DFT results

[r²SCAN+rVV10] CuNiFeTe3 (space group P21/m): states at the Fermi level per eV per atom of its element (Cu 3d) = 0.17, states at the Fermi level per eV per atom of its element (Ni 3d) = 0.52, states at the Fermi level per eV per atom of its element (Fe 3d) = 0.61, states at the Fermi level per eV per atom of its element (Te 5s) = 0.009, states at the Fermi level per eV per atom of its element (Te 5p) = 0.48
[r²SCAN] CaHfAu4 (space group P4/mmm): states at the Fermi level per eV per atom of its element (Ca 3d) = 0.29, states at the Fermi level per eV per atom of its element (Hf 5d) = 0.83, states at the Fermi level per eV per atom of its element (Au 5d) = 0.041